First-principles data

N2O adsorbed on Ru(0001) precovered with 5.9 Cl per nm², 1.02 nm² cell by rev-vdW-DF2 (remark: this method missed its lab check on clean surfaces) -> adsorption energy (negative if bound) -0.71 eV
clean monoclinic HfO2(001) substrate after RuO4 adsorption, coverage 0.95 per nm², intact by r2SCAN+rVV10 (remark: not checked against measurements; the surface is metastable, as it has a lower form; a bond of the surface opens) -> adsorption energy (negative if bound) -3.09 eV
SiI2 adsorbed on Si-terminated Mo3Si(110) with 11.8 × 10¹⁴ atoms/cm² of predeposited Si, 1.35 nm² cell by RPBE//rev-vdW-DF2 (remark: the same calculation in rev-vdW-DF2 missed its lab check on clean surfaces; the surface itself rearranges; an adsorbed state may be short-lived) -> adsorption energy (negative if bound) -1.37 eV, change in adsorption energy from the clean surface (positive if weaker) 0.45 eV
CoCp2 adsorbed on fluorinated rutile SnO2(110), with 4.7 terminal F and 4.7 bridging F per nm², coverage 0.78 per nm², intact by rev-vdW-DF2//r2SCAN+rVV10 (remark: not checked against measurements; a self-trapped state could be lower; the gap nearly closes, so it's sensitive to the cell and method; depends on the slab's thickness) -> adsorption energy (negative if bound) -3.55 eV
EtSH adsorbed on β-Si3N4(0001) with 6.0 Cl and 6.0 NH per nm², coverage 0.67 per nm², intact by rev-vdW-DF2//r2SCAN+rVV10 (remark: not checked against measurements) -> adsorption energy (negative if bound) -0.26 eV
H2 adsorbed at 5.7 Cl nm⁻² precoverage on the Ni-terminated δ-Ni2Si(100) surface (axes b<a<c), 1.05 nm² cell by optB88-vdW//rev-vdW-DF2 (remark: the same calculation in rev-vdW-DF2 missed its lab check on clean surfaces) -> adsorption energy (negative if bound) -0.49 eV, change in adsorption energy from the clean surface (positive if weaker) 0.03 eV
W(NtBu)2(NMe2)2 adsorbed on bare GaN(10-10), coverage 0.55 per nm², intact by rev-vdW-DF2//r2SCAN+rVV10 (remark: not checked against measurements) -> adsorption energy (negative if bound) -3.52 eV
F* on Al-terminated Al3Ta(110) with I preadsorbed at a coverage of 2.9 nm⁻², 1.4 nm² cell by optB88-vdW//rev-vdW-DF2 (remark: the same calculation in rev-vdW-DF2 missed its lab check on clean surfaces) -> adsorption energy (negative if bound) -5.43 eV, change in adsorption energy from the clean surface (positive if weaker) 0.16 eV
H2 on CH2CHCHCH2/Mo(110) at a precoverage of 1.8 CH2CHCHCH2/nm², 1.12 nm² cell by RPBE//rev-vdW-DF2 (remark: the same calculation in rev-vdW-DF2 missed its lab check on clean surfaces; the layer has a lower arrangement that the search missed) -> adsorption energy (negative if bound) -0.22 eV
Al(CH3)2Cl adsorbed on Al/Sc-terminated Al3Sc(111) precovered with 7.7 Br per nm², 1.16 nm² cell by rev-vdW-DF2 (remark: this method missed its lab check on clean surfaces) -> adsorption energy (negative if bound) -0.49 eV
Rh(EtCp)(cod) adsorbed on Rh(111) precovered with 7.6 O per nm², 1.57 nm² cell, cod: 1,5-cyclooctadiene by optB88-vdW//rev-vdW-DF2 (remark: the same calculation in rev-vdW-DF2 missed its lab check on clean surfaces; includes a transfer of charge that depends on the cell, and is probably overstated; the layer has a lower arrangement that the search missed; the search may have missed a lower arrangement of the layer) -> adsorption energy (negative if bound) -1.66 eV
CO adsorbed on Si-terminated NbSi2(10-12) precovered with 11.7 O per nm², 1.53 nm² cell by r2SCAN+rVV10//rev-vdW-DF2 (remark: the same calculation in rev-vdW-DF2 missed its lab check on clean surfaces; the surface itself rearranges; the layer rearranges into a higher form than its reference, and a lower one may exist; the layer has a lower arrangement that the search missed; may include a further rebuilding of the surface) -> adsorption energy (negative if bound) -1.48 eV, change in adsorption energy from the clean surface (positive if weaker) -0.02 eV
SiMe4 adsorbed on fluorinated rutile TiO2(110), with 5.2 terminal F and 5.2 bridging F per nm², coverage 0.87 per nm², intact by RPBE-D3//r2SCAN+rVV10 (remark: not checked against measurements; depends on the slab's thickness; the surface is metastable, as it has a lower form) -> adsorption energy (negative if bound) -0.38 eV
CoH(PF3)4 adsorbed on Si-terminated CoSi2(111) with 16.1 × 10¹⁴ atoms/cm² of predeposited Si, 1.49 nm² cell by rev-vdW-DF2 (remark: this method missed its lab check on clean surfaces) -> adsorption energy (negative if bound) -0.53 eV, change in adsorption energy from the clean surface (positive if weaker) 0.02 eV
SiMe4 adsorbed on hydroxylated bixbyite In2O3(111), with 3.4 bridging OH per nm², coverage 0.56 per nm², intact by rev-vdW-DF2//r2SCAN+rVV10 (remark: not checked against measurements) -> adsorption energy (negative if bound) -0.46 eV
CoCl2 adsorbed on the I-precovered (5.1 nm⁻²), Co/Si-terminated CoSi(100) surface, 1.17 nm² cell by r2SCAN+rVV10//rev-vdW-DF2 (remark: the same calculation in rev-vdW-DF2 missed its lab check on clean surfaces; the energy of spin polarization is rev-vdW-DF2's; the layer rearranges into a higher form than its reference, and a lower one may exist; the search may have missed a lower arrangement of the layer; the slab's lower magnetic state isn't used) -> adsorption energy (negative if bound) -1.36 eV, change in adsorption energy from the clean surface (positive if weaker) 2.08 eV
chd adsorbed on Si/Ti-terminated Ti5Si3(0001), chd: 1,3-cyclohexadiene by RPBE//rev-vdW-DF2 (remark: the same calculation in rev-vdW-DF2 missed its lab check; the program warned about an electronic state) -> adsorption energy (negative if bound) -0.91 eV, formation energy (against CH4(g) and H2(g)) 6.35 eV
Ta(NtBu)(NEt2)3 adsorbed on hydroxylated β-Ga2O3(010), with 5.8 terminal OH and 5.8 bridging OH per nm², coverage 0.49 per nm², intact by r2SCAN+rVV10 (remark: not checked against measurements; at best metastable, as a reacted form is lower in r2SCAN+rVV10) -> adsorption energy (negative if bound) -1.45 eV
Si3H8 adsorbate on the Si-terminated (011) surface of PtSi (axis setting b < a < c) precovered with 5.1 F atoms per nm², 1.58 nm² cell by r2SCAN+rVV10//rev-vdW-DF2 (remark: the same calculation in rev-vdW-DF2 missed its lab check on clean surfaces; it may split as it lands) -> adsorption energy (negative if bound) -0.61 eV, change in adsorption energy from the clean surface (positive if weaker) -0.09 eV
Al(CH3)F2 adsorbed on Al-terminated D023-ZrAl3(110) by RPBE//rev-vdW-DF2 (remark: the same calculation in rev-vdW-DF2 missed its lab check) -> adsorption energy (negative if bound) -1.36 eV, formation energy (against Al(s), CH4(g), HF(g) and H2(g)) -3.24 eV
SiH3CH3 on NiSi(111) with mixed Ni/Si termination and an iPr-dad precoverage of 0.6 per nm², 1.54 nm² cell, iPr-dad: 1,4-diisopropyl-1,4-diazabutadiene by optB88-vdW//rev-vdW-DF2 (remark: the same calculation in rev-vdW-DF2 missed its lab check on clean surfaces; an adsorbed state may be short-lived) -> adsorption energy (negative if bound) -0.46 eV
MoO2Cl2 adsorbed on As-S dimer-terminated GaAs(100)-(2×2), coverage 0.78 per nm², intact by ωB97M-V//r2SCAN+rVV10 (remark: not checked against measurements) -> adsorption energy (negative if bound) -0.80 eV
Mo(CO)6 adsorbed on tetragonal MoSi2(110) with mixed Mo/Si termination by RPBE//rev-vdW-DF2 (remark: the same calculation in rev-vdW-DF2 missed its lab check) -> adsorption energy (negative if bound) 0.68 eV, formation energy (against Mo(s), CH4(g), H2O(g) and H2(g)) 12.44 eV
Al(dmap)Cl2 adsorbed on Al/Cu-terminated η2-CuAl(001) (axes b < c < a), dmap: 1-dimethylamino-2-propoxide by RPBE//rev-vdW-DF2 (remark: the same calculation in rev-vdW-DF2 missed its lab check) -> adsorption energy (negative if bound) -0.41 eV, formation energy (against Al(s), CH4(g), H2O(g), NH3(g), HCl(g) and H2(g)) 1.69 eV